DFT results

Q: What does r2SCAN on HSE06 geometries give for a substitutional rhodium impurity at the silicon site in 3C-SiC (space group F4̄3m, #216) (3C polytype, charge -1, spin 1, about Cs symmetry, nucleus: C with 4 Si at 1.87 to 1.89 Å, 4.78 Å from the atom with the most spin, mean of 4 alike) (remark: the ground state is unsure; in a test radical the isotropic part was over 25% off the all-electron value)?
A: The A_iso(¹³C) is 13.8 MHz and the anisotropic ¹³C HFC A_aniso (A∥ = A_iso + 2A_aniso) is 0.84 MHz.

Task: estimate the hybrid DFT (HSE06) result for substitutional cobalt in diamond (C) (charge -1, spin 1, about C3v symmetry, nucleus: C with 4 C at 1.51 to 1.55 Å, 2.6 Å from the atom with the most spin, mean of 3 alike).
Answer: A_iso(¹³C) 5.74 MHz, anisotropic ¹³C HFC A_aniso (A∥ = A_iso + 2A_aniso) 0.99 MHz, N↑ − N↓ in the atom's Voronoi cell 0.012 electrons, s-projected spin magnetization within the atom's PAW sphere 0.002 electrons and p contribution to the site's PAW-sphere spin magnetisation 0.006 electrons